compound; symmetry; method; film extinction coefficient at 248 nm; refractive index n of the film at 248 nm
NiAs-type platinum monobismuthide; -; r2SCAN, with independent particles; 2.20; 1.61
tetragonal Cr2TeO6; P4_2/mnm; r2SCAN with the gap of HSE06, with independent particles; 0.35; 2.45
tetragonal Cd3AgSc4; P4/mmm; r2SCAN, with independent particles; 1.75; 2.27
HfCoGa; P-62m; r2SCAN, with independent particles; 2.68; 1.96
orthorhombic TlCu2Y2; Cmmm; r2SCAN, with independent particles; 2.13; 1.44
orthorhombic VMgCuO4; Cmcm; r2SCAN with the gap of HSE06, with independent particles; 0.96; 2.21
tetragonal La4SbTe7; P-4m2; r2SCAN+rVV10, with independent particles; 2.31; 2.34
SrRuO3; Pnma; r2SCAN, with independent particles; 0.75; 2.04
monoclinic VTi2O5; C2/c; r2SCAN with the gap of HSE06, with independent particles; 0.69; 2.80
orthorhombic CuFe2Ge2; Pmma; r2SCAN, with independent particles; 2.20; 2.12
orthorhombic OsTaTe4; Pmn2_1; r2SCAN+rVV10, with independent particles; 2.41; 2.45
CsAu4Bi4; P42/nmc; r2SCAN, with independent particles; 2.08; 1.22
Co(SCN)2; C2/m; r2SCAN with the gap of HSE06, with independent particles; 0.45; 2.34
tetragonal Co4Fe5; I4/mmm; r2SCAN, with independent particles; 2.52; 1.02
Ba4Sc3O10; I4/mmm; r2SCAN, with independent particles; 0.03; 2.26
double perovskite MoNiBa2O6; -; r2SCAN+U with the gap of HSE06, with independent particles; 1.64; 3.23